Computed values

Q: What does optB88-vdW give for MnFe₂PtNi₁₂ [R3̄m] (remark: doubtful: it includes the strain energy of another functional's geometry)?
A: The energy of formation is -0.06 eV per atom.

Task: estimate the r2SCAN+rVV10 result for MgNb₂ [P6₃/mmc].
Answer: density of states within about 0.2 eV of the Fermi level 0.643 states/eV per atom

Q: What does DFT-PBEsol give for Sr2TiNbO6 [I4/m] (+1% uniaxial strain along [100])?
A: The density of states within about 0.2 eV of the Fermi level is 0.211 states/eV per atom, the energy relative to the unstrained cell is 0.742 meV/atom and the uniaxial stress, positive in tension is 2.219 GPa.

Task: estimate the SevenNet-0 (machine-learned potential) result for ordered AlAs₀.₇₅Sb₀.₂₅ [R3m] (pressurized to 4 GPa) (remark: without LO-TO splitting).
Answer: top optical phonon 362 cm⁻¹

Task: estimate the DFT-PBEsol result for an ultrathin sheet of Mo₃S₄Se₂ (remark: doubtful).
Answer: electron affinity 3.74 eV

Task: estimate the PBE+D3(BJ) result for Al2TeSe [R3m] (remark: doubtful).
Answer: mean electronic relative permittivity 7.703 and long-wavelength refractive index (mean over directions) 2.775

Q: What does DFT (r2SCAN) give for Bi₂InGaO₆ [P6̄m2]?
A: The mean electron mass is 0.40 electron masses.

Task: estimate the SevenNet-l3i5 (machine-learned potential) result for SrAl2HfO6 [R32] (remark: without LO-TO splitting).
Answer: top optical phonon 758 cm⁻¹

Q: What does PET-MAD-S 1.6 (machine-learned potential) give for Au₂In₂SeS₃ [C2]?
A: The volume is 25.1 Å³ per atom.

Task: estimate the SevenNet-l3i5 (machine-learned potential) result for Mg₅Zn₂O₇ [R3̄m].
Answer: lowest optical phonon at the zone centre (negative if imaginary) 71.42 cm⁻¹

Task: estimate the DFT (r2SCAN) result for Cu3Se2 [P-421m] (+2% biaxial strain in the (001) plane).
Answer: density of states within about 0.2 eV of the Fermi level 0.836 states/eV per atom, energy relative to the unstrained cell 3.515 meV/atom and mean in-plane stress, positive in tension 1.551 GPa

Q: What does PBE+U give for Pb₃ZrTi₂O₉ [Cmm2] (shear strain of +2.25% between the [010] and [100] directions)?
A: The mean electron mass is 0.35 electron masses.